First-principles data

At the DFT (PBEsol) level, a neutral P-on-As antisite (P_{As}) in hexagonal In3P2As (#186) (36-atom cell, from the pure elements) shows a ΔE_f of -0.06 eV. At the DFT (r2SCAN) level, neutral N in an interstitial position (N_{i}) in tetragonal Pd9Ta2Mg (#123) (24-atom cell) shows a maximum displacement of a host atom from its unrelaxed position of 0.131 angstrom. At the DFT (PBEsol) level, a neutral Zr vacancy (6-fold site) in Zr3Pd4Ge2Si2 (C2/m) (33-atom cell, from the pure elements) shows a ΔE_f of 3.14 eV. According to DFT (PBEsol), cubic La4As3N (#221) has an average volume per atom of 26.3 Å³/atom.